DFT results

rev-vdW-DF2 predicts that AlClF on Al/Co-terminated CoAl(110) has a shortest adsorbate-to-substrate Al–Co bond distance of 2.24 Å, a shortest Al(adsorbate)–Al(surface) bond length of 3.01 Å, a shortest adsorbate-to-substrate Cl–Co bond distance of 2.42 Å, an adsorbate Al–Cl bond length of 2.25 Å and an adsorbate Al–F bond length of 1.66 Å.